Simulation summary

HfO2 (hafnium oxide) (space group Pca21), W on the Hf site (WHf), spin state with total moment 1 μB for defect charge +1 and 2 μB for defect charge 0; HISS (remark: such values missed their lab check); vertical emission energy if radiative (electron capture at charge +1): 2.06 eV; vertical photoionization energy (electron release from charge 0): 4.13 eV; vertical emission energy if radiative (hole capture at charge 0): 2.84 eV; vertical photoionization energy (hole release from charge +1): 4.90 eV